{"formula": "monoclinic Pb3Sn3Se2Te4", "sg": "Cm, no. 8", "case": "neutral lead-on-tellurium antisite defect (site 2 of 4), 36-atom cell, from the pure elements", "xc": "r²SCAN", "remark": "doubtful", "energy of formation [eV]": 1.8}
{"formula": "monoclinic K2ScSbTe4", "sg": "P2/m, no. 10", "case": "neutral scandium-on-antimony antisite defect, 32-atom cell, from the pure elements", "xc": "r²SCAN", "energy of formation [eV]": -3.5}
{"formula": "hexagonal Zr3SnTe8", "sg": "P63mc, no. 186", "case": "neutral interstitial zirconium, 24-atom cell, from the pure elements", "xc": "PET-OMat-S (machine-learned potential)", "energy of formation [eV]": -2.9}
{"formula": "orthorhombic BaZnGa", "sg": "Pnma, no. 62", "case": "neutral interstitial zinc, 24-atom cell, from the pure elements", "xc": "LDA", "remark": "doubtful: it includes the strain energy of another functional's geometry", "energy of formation [eV]": 0.5}
{"formula": "tetragonal MoPd6Al", "sg": "P4/mmm, no. 123", "case": "neutral aluminum vacancy, 32-atom cell, from the pure elements", "xc": "PET-OMat-S (machine-learned potential)", "energy of formation [eV]": 2.8}
{"formula": "ScPbIO6", "sg": "P312", "case": "neutral F interstitial, 27-atom cell, from the pure elements", "xc": "PBEsol", "energy of formation [eV]": -1.0}
{"formula": "hexagonal Ti2ZnAl3", "sg": "P63/mmc, no. 194", "case": "neutral aluminum-on-zinc antisite defect, 36-atom cell, from the pure elements", "xc": "vdW-DF2", "remark": "doubtful: it includes the strain energy of another functional's geometry", "energy of formation [eV]": -0.2}
{"formula": "orthorhombic MnWO4", "sg": "Cmcm, no. 63", "case": "neutral oxygen vacancy (3-fold site), 36-atom cell, from the pure elements", "xc": "optPBE-vdW", "remark": "not the ground state; doubtful: it includes the strain energy of another functional's geometry", "energy of formation [eV]": 5.4}
{"formula": "orthorhombic ordered In0.75Ga0.25P", "sg": "I212121, no. 24", "case": "neutral phosphorus vacancy (next to 2 Ga and 2 In), 32-atom cell, from the pure elements", "xc": "HSE06", "remark": "doubtful: it includes the strain energy of another functional's geometry", "energy of formation [eV]": 3.0}
{"formula": "orthorhombic Ba2CuF6", "sg": "Cmce, no. 64", "case": "neutral fluorine vacancy (5-fold site), 36-atom cell, from the pure elements", "xc": "r2SCAN+D3(BJ)-ATM", "remark": "doubtful: it includes the strain energy of another functional's geometry", "energy of formation [eV]": 4.1}
{"formula": "tetragonal K2FeGeTe4", "sg": "I-42m, no. 121", "case": "neutral potassium vacancy, 32-atom cell, from the pure elements", "xc": "r2SCAN+rVV10", "energy of formation [eV]": 2.3}
{"formula": "triclinic BiInTe3", "sg": "P-1, no. 2", "case": "neutral tellurium vacancy (next to 1 In), 30-atom cell, from the pure elements", "xc": "MS1", "remark": "doubtful: it includes the strain energy of another functional's geometry", "energy of formation [eV]": 0.5}